DFT results

Q: What does r2SCAN+rVV10 give for the etch step (*O)2Si(OH)2 + H2O(g) → (*O)Si(OH)3 + *OH (H2O breaking the Si-O back bond, with a neighbouring group of the surface as the proton's relay) on geminal-silanol-terminated α-quartz SiO2(0001) (9.7 OH nm⁻²) (1.44 nm² cell)?
A: The transition-state imaginary frequency ν‡ (lower limit) is 571 1/cm.